{"compound": "Cs2Se (cesium selenide)", "space_group": "Fm-3m", "method": "WC", "formation enthalpy [eV/atom]": -1.31}
{"compound": "MgZnTe2 (magnesium zinc telluride)", "space_group": "Pmc2_1", "method": "HSE06", "formation enthalpy [eV/atom]": -0.81}
{"compound": "Ca4SeTe3", "space_group": "Cmmm", "method": "PBEsol", "formation enthalpy [eV/atom]": -1.74}
{"compound": "CdPbSSe", "space_group": "P-6m2", "method": "r²SCAN+rVV10", "formation enthalpy [eV/atom]": -0.66}
{"compound": "Rb3BrI2", "space_group": "P-3m1", "method": "SevenNet-l3i5 (machine-learned potential)", "formation enthalpy [eV/atom]": -1.69}
{"compound": "CsRb2LaI6 (cesium rubidium lanthanum iodide)", "space_group": "R3", "method": "HSE06", "remark": "doubtful: it includes the strain energy of another functional's geometry", "formation enthalpy [eV/atom]": -1.77}
{"compound": "NaScCuAgCl6", "space_group": "R3", "method": "AM05", "formation enthalpy [eV/atom]": -1.49}
{"compound": "BaSrCa2Zn2Te6", "space_group": "Amm2", "method": "HSE06", "formation enthalpy [eV/atom]": -1.44}
{"compound": "Li2HgSiTe4", "space_group": "I-42m", "method": "PET-OMat-S (machine-learned potential)", "formation enthalpy [eV/atom]": -0.46}
{"compound": "Zr2ZnAl intermetallic", "space_group": "P4/mmm", "method": "MACE-MPA-0 (machine-learned potential)", "formation enthalpy [eV/atom]": -0.36}
{"compound": "Cr3VCN", "space_group": "Imm2", "method": "HSE06", "formation enthalpy [eV/atom]": 0.28}
{"compound": "LaPtP (lanthanum platinum phosphide)", "space_group": "P-6m2", "method": "PET-OMAD-S (machine-learned potential)", "formation enthalpy [eV/atom]": -1.45}
{"compound": "MgCa3O4", "space_group": "Cmmm", "method": "r2SCAN", "formation enthalpy [eV/atom]": -3.10}
{"compound": "Be2SSe", "space_group": "I-42d", "method": "r2SCAN", "formation enthalpy [eV/atom]": -1.07}
{"compound": "Al8As7N", "space_group": "F-43m", "method": "optB86b-vdW", "remark": "doubtful: it includes the strain energy of another functional's geometry", "formation enthalpy [eV/atom]": -0.48}
{"compound": "Hf2MoAg intermetallic", "space_group": "P4/mmm", "method": "PBEsol", "formation enthalpy [eV/atom]": -0.12}
{"compound": "HfZr3CN3", "space_group": "Pm-3m", "method": "r2SCAN", "formation enthalpy [eV/atom]": -1.79}
{"compound": "La2Co3Ge (lanthanum cobalt germanide)", "space_group": "R-3m", "method": "PBEsol", "formation enthalpy [eV/atom]": -0.27}
{"compound": "TiRh2Ni intermetallic", "space_group": "P4/mmm", "method": "AM05", "formation enthalpy [eV/atom]": -0.58}
{"compound": "RbCsCd2As2 (rubidium cesium cadmium arsenide)", "space_group": "P-3m1", "method": "optB88-vdW", "remark": "doubtful: it includes the strain energy of another functional's geometry", "formation enthalpy [eV/atom]": -0.46}
{"compound": "ScZrTi2P2 (scandium zirconium titanium phosphide)", "space_group": "I4mm", "method": "r2SCAN", "formation enthalpy [eV/atom]": -1.27}
{"compound": "ZrGe", "space_group": "Cmcm", "method": "HSE06", "remark": "doubtful: it includes the strain energy of another functional's geometry", "formation enthalpy [eV/atom]": -0.90}
{"compound": "Y4Au3Cd intermetallic", "space_group": "P4/mmm", "method": "PET-MAD-S 1.6 (machine-learned potential)", "formation enthalpy [eV/atom]": -0.79}
{"compound": "TiGa", "space_group": "P4/mmm", "method": "HSE06", "remark": "doubtful: it includes the strain energy of another functional's geometry", "formation enthalpy [eV/atom]": -0.10}
{"compound": "YSc4InN6 (yttrium scandium indium nitride)", "space_group": "P3m1", "method": "r²SCAN+D3(BJ)-ATM", "remark": "doubtful: it includes the strain energy of another functional's geometry", "formation enthalpy [eV/atom]": -1.80}
{"compound": "Cs2K2BeBi2 intermetallic", "space_group": "R3m", "method": "WC", "formation enthalpy [eV/atom]": -0.28}
{"compound": "W2GeP", "space_group": "P4mm", "method": "PBEsol", "formation enthalpy [eV/atom]": -0.19}
{"compound": "CrWCu8 intermetallic", "space_group": "P2/m", "method": "r2SCAN", "formation enthalpy [eV/atom]": 0.21}
{"compound": "Zr2GaN (zirconium gallium nitride)", "space_group": "P6_3/mmc", "method": "SCAN+rVV10", "remark": "doubtful: it includes the strain energy of another functional's geometry", "formation enthalpy [eV/atom]": -1.34}
{"compound": "antiperovskite Mg3NAs", "space_group": "Pm-3m", "method": "r²SCAN+SOC", "formation enthalpy [eV/atom]": -0.89}
{"compound": "K2BaS2 (potassium barium sulfide)", "space_group": "I4/mmm", "method": "PBEsol", "formation enthalpy [eV/atom]": -1.19}
{"compound": "ZrAlZn intermetallic", "space_group": "I4mm", "method": "RPA@r²SCAN", "formation enthalpy [eV/atom]": -0.27}